Th2C2N (C2/m)
functional: r2SCAN
volume: 16.3 Å³/atom